First-principles data

When AgPd(SO4)2 [C2/m, #12] is calculated with r²SCAN, the electrons per atom (filled shells, O 2p) is 4.8 and the band centre from the valence band top (filled shells, O 2p) is -4.20 eV.